Calculated properties

Calculations on Li2ZnSiO4 (C2221) with r²SCAN yield a formation energy of -2.48 eV/atom.
Calculations on Rb2NiC2 (P-3m1) with r2SCAN+rVV10 yield a formation energy of 0.10 eV/atom.
With r²SCAN, we obtain for Ba2Ag9Al6Ge2 (R-3m) a density of 6.85 g/cm³, an energy above competing phases of 104 meV/atom, a cohesive energy of 3.27 eV/atom and a states at Fermi level of 0.31 per eV per atom.
Calculations on CaFeF6 (P21/c) with r2SCAN+U yield a formation energy of -2.90 eV/atom.
With PBEsol, we obtain for antiperovskite Cr3GaN a density of 7.40 g/cm³ and a states at Fermi level of 1.02 per eV per atom.
Calculations on Cs2NaSb (P63/mmc) with BEEF-vdW yield a volume of 49.4 Å³/atom.
Calculations on LuRuO4 (Cm) with r²SCAN yield a formation energy of -2.18 eV/atom.
With r2SCAN+rVV10, we obtain for Li3Mn2BeP3 (Cm) a density of 2.74 g/cm³, an energy above competing phases of 54 meV/atom and a cohesive energy of 3.60 eV/atom.